Simulation summary

When CuPt-ordered InGaSb2 (space group R3m) is calculated with PET-OMAD-S (machine-learned potential), the volume is 31.6 Å³/atom.
When omeiite (As2Os) (space group No. 58) is calculated with PBE0@PBE, the calculated band gap is 1.84 eV. As measured, it has an optical gap of 0.9 eV (298 K, diffuse reflectance).
We ran PET-OMat-S (machine-learned potential) on CrHfN2 (space group No. 164) and found that its shear modulus (Hill average) is 122.8 GPa, its Young's modulus (Hill average) is 311.3 GPa, its elastic constant C11 is 371.1 GPa, its elastic constant C12 is 94.81 GPa, its elastic constant C13 is 159.4 GPa and its elastic constant C33 is 474.2 GPa.
When tetragonal BTO (space group No. 99) is calculated with PBE, the lattice constant a is 3.997 Å, the lattice constant c is 4.203 Å, the density is 5.767 g/cm³, the mean distance to the nearest neighbour is 2.094 Å and the mean distance from Ba to its 12 nearest neighbours is 2.879 Å. In experiments on BaTiO3 (P4mm), a = 4.01 Å and the density is 6.04 g/cm³.
We ran PBEsol on lithium tantalate (space group No. 167) (remark: doubtful) and found that its electron effective mass is 0.62 m_e.
We ran PBEsol on CNbSiSn (space group No. 31) and found that its density is 6.779 g/cm³, its mean distance to the nearest neighbour is 2.198 Å, its lattice constant a is 3.127 Å, its lattice constant b is 9.115 Å, its lattice constant c is 4.326 Å and its mean distance from Nb to its 8 nearest neighbours is 2.963 Å.
We ran LDA on a 2D sheet of platinum diselenide (2L, parallel, top-layer Se over bottom-layer Pt) and found that its electron affinity is 4.75 eV.
We ran PBEsol on CrV (space group No. 129) (superlattice period 2 + 2) and found that its density of states within about 0.4 eV of the Fermi level is 0.835 states/eV per atom, its Drude plasma energy (mean over directions) is 7.202 eV, its Drude plasma energy (in the basal plane) is 7.309 eV, its Drude plasma energy (along c) is 6.985 eV, its resistivity times mean free path, ρλ (mean over directions) is 5.733 10⁻¹⁶ Ω m² and its resistivity times mean free path, ρλ (in the basal plane) is 5.559 10⁻¹⁶ Ω m².
We ran r²SCAN+SOC on La3Lu (space group No. 44) and found that its density of states within about 0.4 eV of the Fermi level is 1.531 states/eV per atom.
When a 2D sheet of C2NbSb (180°-twisted bilayer, Sb-on-Sb stacking) is calculated with PET-OMat-S+D3(BJ) (machine-learned potential), the binding energy of the two layers is 0.640 J/m².
When a 2D sheet of HfSSe is calculated with rSCAN, the calculated band gap is 1.04 eV.
When GaIn3S2SeTe (space group No. 156) (superlattice period 3 + 3) is calculated with r²SCAN+D3(BJ), the formation energy is -0.62 eV/atom.
When a 2D sheet of BrPZn2 (bilayer, 180° twist, Br on top of P) is calculated with RPBE (remark: doubtful), the electron affinity is 3.91 eV.
When In2BiSbSe4 (space group C2/m) is calculated with PET-OMat-S (machine-learned potential), the shear modulus (Hill average) is 17.62 GPa, the Young's modulus (Hill average) is 46.21 GPa and the highest zone-centre vibration of the computed cell is 142.4 cm⁻¹.
When BrCd2ClH2O2 (space group No. 156) (superlattice period 3 + 3) is calculated with LDA, the hole mass (harmonic mean over directions) is 0.852 m_e.
When Cd2SSe (space group No. 156) is calculated with PBEsol, the hole mass (harmonic mean over directions) is 0.218 m_e.
We ran PET-MAD-S 1.6 (machine-learned potential) on AgAl2CuSe4 (space group No. 82) (superlattice period 1 + 1) and found that its bulk modulus is 61 GPa.
When MoSTe (space group P63mc) is calculated with PBE+D3(BJ), the density is 6.981 g/cm³, the mean distance to the nearest neighbour is 2.515 Å, the lattice constant a is 3.317 Å, the lattice constant c is 12.76 Å and the mean distance from Mo to its 6 nearest neighbours is 2.565 Å.
When a 2D sheet of indium monoselenide (bilayer, 180° twist, Se on top of In) is calculated with PBE+D3(BJ), the ionization potential is 5.66 eV.
We ran PBE on HfZrO4 (space group P-4m2) and found that its electron effective mass is 0.85 m_e.
When HgS2Zn (space group No. 186) is calculated with PBEsol, the formation energy is -0.46 eV/atom.
When GaIn2Sb3 (space group No. 156) is calculated with PBEsol (remark: doubtful: it includes the strain energy of another functional's geometry), the formation energy is -0.07 eV/atom.
We ran r2SCAN on AgAl (space group No. 51) (superlattice period 1 + 1) and found that its mean distance from Al to its 12 nearest neighbours is 2.850 Å.
We ran GFN1-xTB (tight binding) on MoSe4W (space group No. 187) and found that its volume is 19.4 Å³/atom.
When Ga2AlInN2As2 (space group P3m1) (1 + 1 superlattice) is calculated with WC, the density of states within about 0.4 eV of the Fermi level is 0.220 states/eV per atom.
When C2SiW (space group No. 186) is calculated with LDA, the volume is 11.3 Å³/atom.
We ran r²SCAN+rVV10 on MnP-type palladium monosilicide (remark: doubtful: it includes the strain energy of another functional's geometry) and found that its formation energy is -0.52 eV/atom. When it is measured, the formation enthalpy is -57.8 kJ/mol.
When a 2D sheet of AsBiSe2Te (bilayer, 180° twist, Te on top of Bi) is calculated with r2SCAN (remark: doubtful), the electron affinity is 5.31 eV.
When a 2D sheet of BiSbSnTe4 is calculated with HSE06@PBE, the calculated band gap is 0.89 eV.
We ran GW (G0W0 from PBE) on In2GaAlO6 (space group R3) and found that its calculated band gap is 3.43 eV.
When GeSi (space group No. 187) is calculated with PBEsol, the volume is 21.2 Å³/atom.
When GeHfO8Zr2 (space group No. 1) (superlattice period 1 + 1) is calculated with SevenNet-l3i5 (machine-learned potential), the volume is 11.6 Å³/atom.